According to r²SCAN+rVV10, EtSH adsorbed on α-cristobalite SiO2(101) with 4.9 OCH3 per nm² (coverage 0.61 per nm², intact) (remark: distant slab atoms move, so it may depend on the cell's size; at best metastable, as a reacted form is lower in r2SCAN+rVV10) has a deformation energy of the surface of 0.08 eV, a deformation energy of the adsorbate of 0.00 eV, an interaction energy of the deformed adsorbate and surface of -0.52 eV and a nonlocal dispersion term of the adsorption energy of -0.27 eV.
According to r²SCAN+rVV10, WF6 on GaAs(110) with OH on all top Ga sites and H on all top As sites, one per site (coverage 0.74 per nm², intact) (remark: the surface is metastable, as it has a lower form; at best metastable, as a reacted form is lower in r2SCAN+rVV10) has a deformation energy of the surface of 0.70 eV, a deformation energy of the adsorbate of 1.80 eV, an interaction energy of the deformed adsorbate and surface of -3.69 eV and a nonlocal dispersion term of the adsorption energy of -0.39 eV.